Crystal & System & Theory & Remark & Result \\
\hline
S + Cl dissociation channel of the isolated SCl molecule & - & r²SCAN-D4//ωB97X-D3(BJ) & not checked against measurements & bond dissociation energy at 0 K 3.08 eV \\
reaction SiCl$_{2}$Br(g) + e⁻ → SiClBr(g) + Cl⁻(g) & - & PBE0-D3(BJ)//ωB97X-D3(BJ) & not checked against measurements & thermochemical threshold energy at 0 K -0.52 eV \\
native oxide of Co metal (wurtzite CoO(0001) model, 5.7 bridging OH groups per nm²) & reaction HfCl4 → HfCl3* + Cl* at a full inhibitor layer of acetylacetone (enol) (bound by Hacac + OH* → C5H7O2* + H2O; 2.8 per nm²), A = 1.40 nm² per cell & rev-vdW-DF2//r²SCAN+rVV10 & not checked against measurements; other bonds change too; this method nearly closes the oxide's gap & reaction energy (from the separated reactants to the adsorbed products) -2.23 eV \\
tetragonal (P42/nmc) Hf0.5Zr0.5O2 with Ca on 9.38% of the cation sites and compensating vacancies on 4.69% of the O sites & stress-free, one quasi-random Zr15Hf14Ca3O61 cell & r²SCAN & not checked against measurements; the tetragonal cell is distorted, and is tetragonal only on average; nearer to cubic than to tetragonal & mean optical permittivity 4.71 \\